Calculated properties

With DD-PBE0 on HSE06 geometries, we obtain for Ge_Al-Si_Al in aluminium nitride (charge +1, spin 1/2, about Cs symmetry, nucleus: N with 3 Al at 1.87 to 1.91 Å and 1 Ge at 1.96 Å, 1.96 Å from the atom with the most spin) (remark: this charge is never the stable one) a ¹⁴N isotropic hyperfine coupling constant of 61.0 MHz, a dipolar hyperfine coupling T of ¹⁴N (A∥ = A_iso + 2T) of 6.65 MHz, an e²Qq/h (¹⁴N) of 1.51 MHz and a spin density integrated over the atom's Voronoi cell of 0.143 electrons.
With r²SCAN, we obtain for Pt on Mo's site in Mo2C (space group Pbcn) (rich limits set by the pure elements or spontaneous vacancies, ignoring other compounds) (remark: not checked against measurements) a heat of solution of bulk platinum at the Mo-rich limit of 1.55 eV and a heat of solution of bulk platinum at the C-rich limit of 1.30 eV.
Calculations on a Zn atom (bonded to 4 O at 1.94 to 2.14 Å) in indium zinc oxide (amorphous, 2 In per 1 Zn) (quenched structure 5, no defects) with LAK on r2SCAN geometries (remark: such values missed their lab check; a learned potential made the glass) yield a ⁶⁷Zn quadrupole coupling C_Q (eQV_zz/h) of 32.6 MHz.
Calculations on the third transition state in the aqueous cleavage of the Si-Si bond of SiF3-Si(SiH3)2GeH3 (a cluster model of SiGe) by HF2⁻ (3 further explicit waters, etchant at 1 mol/L, associative path; at this point: Si-Si breaks) with ωB97M-V/SMD//B3LYP-D4 yield a Si-Si WBO (bond to leaving group) of 0.14, an IAO charge on the central Si atom of 2.04 e and an IAO partial charge of the leaving silicon atom of -0.46 e.
With PBEsol ΔSCF on r2SCAN+rVV10 geometries, we obtain for a surface Ru atom (bonded to 9 Ru, and to Mo of the adsorbate; 0.1 Å below the adsorbate-free surface's top heavy atom) beside intact adsorbed Mo(NtBu)2(NMe2)2 on pristine Ru(0001) (surface concentration Γ = 0.63 nm⁻²) (remark: its lab check passed, but had no case like this; partly dissociated, with a bond stretched by over 18%) an E_B(Ru 3d5/2) (E_F = 0, calibrated to one experimental line) of 279.79 eV and a Ru 3d5/2 CLS relative to the substrate component of -0.20 eV.
Calculations on Au migration by the vacancy mechanism in NbSi2 (space group P6222) (on Nb's site, paired with a vacancy of Nb) with r²SCAN (remark: this method missed its lab check; an upper bound) yield a Q at fixed vacancy concentration of 4.75 eV.
Calculations on a C atom (in C2H5Zn; bonded to 2 H, C and Zn) of the adsorbed product of the step ZnEt2 → ZnEt* + Et* on W(110)-(2×1) with 0.5 ML of O in threefold hollow sites (surface concentration Γ = 0.88 nm⁻²) with r2SCAN+rVV10 (remark: the product may have lower forms) yield a bond distance R(C–H) of 1.09 Å, an internuclear distance of the carbon-carbon bond of 1.53 Å, a bond distance R(C–Zn) of 1.95 Å and a perpendicular height above the outermost heavy atom of the adsorbate-free substrate of 3.0 Å.
With r2SCAN on r2SCAN+rVV10 geometries, we obtain for an N atom (in C9H24HfN3; bonded to 2 C and Hf; accepting an H bond from O; one of 3 alike) of the adsorbed product of the step O-H* + Hf(NEtMe)4 → O-Hf(NEtMe)3* + HNEtMe on hydroxyl-terminated hexagonal La₂O₃(0001) with a surface OH density of 10.0 nm⁻² (surface concentration Γ = 0.83 nm⁻²) (remark: one of several forms of this termination; the surface is metastable, as it has a lower form; the product may have lower forms) an initial-state Bader charge of N (no core hole) of -1.30 e and an initial-state N 1s CLS range over like atoms (max − min) of 0.25 eV.
Calculations on an O atom (bonded to 3 In; 3.74 Å from the defect) at interstitial H (charge +1; as a hydroxyl; nearest metals Zn at 2.5 Å, In at 2.8 Å, In at 2.9 Å, In at 3.0 Å and In at 3.0 Å) in amorphous indium gallium zinc oxide with an atomic ratio of In:Ga:Zn = 10:1:1 with LAK on r2SCAN geometries (remark: such values missed their lab check; a learned potential made the glass; the structure isn't a minimum in HSE06; includes a lasting rearrangement of the glass) yield a ¹⁷O C_Q of 5.24 MHz.
With r2SCAN+rVV10, we obtain for an orthorhombic (Pca2_1) Hf₀.₅Zr₀.₅O₂(111) ferroelectric capacitor with Ru(0001) electrodes at zero bias (N = 6 cation planes, ordered solid solution, hcp Ru coherently strained to the film, abrupt single-domain slab, P measured from cubic Fm-3m fluorite, one monolayer of Mo in place of the top electrode's first plane, polarized away from the top interface) (remark: the same calculation in HSE06 missed its lab check) an n-type SBH (polarization away from the interface) of 1.17 eV, a conduction-band offset from the electrode Fermi level (P toward the interface) of 2.05 eV, a hole Schottky barrier height with polarization pointing away from the interface of 3.43 eV and a Schottky barrier for holes Φ_Bp (P toward the contact) of 2.55 eV.
With r2SCAN+rVV10, we obtain for the reaction O-Ta(NMe2)4* + OH → O-Ta(NMe2)3(OH)* + NMe2 (ligand's substitution by a radical; following O-H* + Ta(NMe2)5 → O-Ta(NMe2)4* + HNMe2; the grafted Ta is bonded to one O of the surface) on α-cristobalite SiO2(101) with 4.9 single silanols per nm² (1.63 nm² cell) an interatomic distance of the newly created Ta-O bond in the reaction product of 2.02 Å.
With rev-vdW-DF2//r2SCAN+rVV10, we obtain for the etch step (*Br)2(*O)2(*OH)Zn → the surface without it + ZnBr2(g) (ZnBr2 leaving; once the site has reacted with 2 HBr) on bare (10-10) face of hexagonal wurtzite ZnO (1.34 nm² slab cell) (remark: not checked against measurements; it's only for a move to another site) a ΔE_rxn (to adsorbed products) of 0.13 eV.
With LAK on r2SCAN geometries, we obtain for an O atom (bonded to 2 In and 2 Zn at 2.00 to 2.22 Å) (the lower in coupling of 2 such) in indium zinc oxide (amorphous, 1 In per 2 Zn) (quenched structure 7, no defects) (remark: such values missed their lab check; a learned potential made the glass) a ¹⁷O C_Q of -2.61 MHz.
With PBEsol, we obtain for Heᵢ migration in cubic elemental tantalum (space group #229) (path: the lowest for long-range travel) (remark: this method missed its lab check) an E_m(ΔV/V_0 = -1.5%, hydrostatic strain) of 0.103 eV, an E_m(ΔV/V_0 = +1.5%, hydrostatic strain) of 0.088 eV, an E_m at -2% biaxial (110) in-plane strain, most favourable orientation of 0.086 eV, an E_m at +2% biaxial (110) in-plane strain, most favourable orientation of 0.098 eV, an E_m under [100] uniaxial stress at -1% strain (most favourable orientation) of 0.103 eV and an E_m under [100] uniaxial stress at +1% strain (most favourable orientation) of 0.107 eV.
With DD-PBE0 on HSE06 geometries, we obtain for Al_Hf-La_Hf in hafnium zirconate (space group #7) (polar orthorhombic phase, Hf and Zr in alternate (001) planes, charge -1, spin 1/2, about C1 symmetry, nucleus: Zr with 7 O at 2.02 to 2.28 Å, 2.28 Å from the atom with the most spin) (remark: this charge is never the stable one; the isotropic part lacks core polarization) an axial hyperfine parameter b of ⁹¹Zr (defined by A∥ = a + 2b) of 0.32 MHz.
With r2SCAN+rVV10, we obtain for Pbcn-phase Hf₀.₇₅Zr₀.₂₅O₂ with Ga substituting 6.25% of the cations, compensated by O vacancies at 1.56% of O sites (zero stress, one Hf₂₃Zr₇Ga₂O₆₃ special quasirandom structure (SQS)) (remark: not checked against measurements) an E − E_Pca2_1 of 69.5 meV per formula unit.
Calculations on a Zr atom (in C6H18N3Zr; bonded to 3 N, and to 4 O of the surface) of the adsorbed product of the step O-H* + Zr(NMe2)4 → O-Zr(NMe2)3* + HNMe2 on hydroxylated β-Ga₂O₃(010) (5.8 terminal OH/nm², 5.8 bridging OH/nm²) (surface concentration Γ = 0.73 nm⁻²) with HSE06 ΔSCF on r2SCAN+rVV10 geometries (remark: not checked against measurements; the product may have lower forms; less sure for a transition metal in a compound) yield a Zr 3d5/2 BE shift from Zr bonded to 4 N in gaseous Zr(NMe2)4 of 0.47 eV.
Calculations on Mg_Zr-N_O in baddeleyite (zirconium(IV) oxide) (charge 0, spin 1/2, on the O site with 3 Zr at a mean 2.09 Å, about C1 symmetry, nucleus: Mg with 6 O at 2.01 to 2.30 Å and 1 N at 2.39 Å, part of the defect, 2.39 Å from the atom with the most spin) with DD-PBE0 on HSE06 geometries yield a ²⁵Mg quadrupolar coupling constant C_Q of 5.39 MHz and a spin density integrated over the atom's Voronoi cell of 0.012 electrons.
Calculations on the gas-phase dissociative electron attachment e⁻ + MgPhCl → MgCl + Ph⁻ with PBE0-D3(BJ)//ωB97X-D3(BJ) (remark: not checked against measurements) yield a thermochemical threshold at 0 K of 1.99 eV.
With LAK on r2SCAN geometries, we obtain for an In atom (bonded to 5 O; 3.17 Å from the defect) at an O vacancy holding one H (charge -1; as H on metal; the missing O was bonded to 2 In, 1 Ga and 1 Zn; nearest metals Zn at 2.0 Å, Ga at 2.1 Å, In at 2.3 Å, In at 2.5 Å and In at 3.2 Å) in amorphous indium gallium zinc oxide with an atomic ratio of In:Ga:Zn = 3:1:1 (remark: such values missed their lab check, which had only other elements; a learned potential made the glass; it may ionize in a larger cell; metals trap two of the electrons, and in HSE06 such forms are almost never as stable as charge +1) a ¹¹⁵In NMR quadrupolar coupling parameter C_Q of 264 MHz.
Calculations on gaseous GaMe (name: methylgallium) with binary-encounter-Bethe (BEB) theory on G0W0 levels//ωB97X-D3(BJ) (remark: not checked against measurements) yield an incident electron energy at maximum ionization cross section of 66 eV.
Calculations on Be_In-V_P in indium monophosphide (energetically preferred configuration in each charge state) with HSE06 yield an ε(+2/0) − E_VBM at ΔV/V = -1.5% (hydrostatic) of 0.413 eV, an ε(+2/0) − E_VBM at ΔV/V = +1.5% (hydrostatic) of 0.625 eV, a thermodynamic transition level +2/0 above the valence band edge for -2% biaxial strain on (001), in the most stable defect orientation of 0.276 eV, a thermodynamic transition level +2/0 above the valence band edge for +2% biaxial strain on (001), in the most stable defect orientation of 0.505 eV, a CTL (+2/0) from the valence band edge at -1% strain, [110] uniaxial loading, most favourable orientation of 0.406 eV and a CTL (+2/0) from the valence band edge at +1% strain, [110] uniaxial loading, most favourable orientation of 0.510 eV.
With B3LYP-D4/C-PCM with no outer waters, we obtain for aqueous-phase [Cu(C₆H₈N₃O₂)(H₂O)] (distorted trigonal planar, singlet, ligand bound by 1 amine N and 1 ring N, protonated at ring N; ligand, in any protonation state: L-histidinate) a harmonic wavenumber of the highest-frequency mode of 3827 cm⁻¹.
Calculations on an O atom (bonded to 2 Ga and 2 Zn; to 2 Ga and 1 Zn without the defect; 3.01 Å from the defect) at an O vacancy (charge 0; the missing O was bonded to 2 In and 1 Ga; nearest metals Ga at 1.5 Å, In at 1.7 Å, In at 2.2 Å, Ga at 3.3 Å and Ga at 3.5 Å) in amorphous indium gallium zinc oxide with an atomic ratio of In:Ga:Zn = 1:1:2 with r²SCAN (remark: not checked against measurements; a learned potential made the glass; with the core hole its sign may differ) yield an O 1s BE shift (initial state only) vs. mean O BE of the defect-free film of -0.16 eV and a change in the atom's initial-state O 1s binding energy on introducing the defect of -0.24 eV.